First-principles data

* amorphous InGaZnO₄ (a-InGaZnO₄), H atom (of a hydroxyl; nearest O at 0.978 and 2.25 Å; its O has Ga at 1.93 Å (which has 4 O), Ga at 1.95 Å (5 O)) at interstitial H (charge +1; as a hydroxyl; nearest metals Ga at 2.4 Å, Ga at 2.5 Å, Zn at 2.7 Å, Ga at 3.0 Å and Ga at 3.1 Å): LAK on r2SCAN geometries (remark: such values missed their lab check, which had only other elements; a learned potential made the glass) quadrupole coupling C_Q of ²H 0.260 MHz, field-gradient asymmetry η 0.09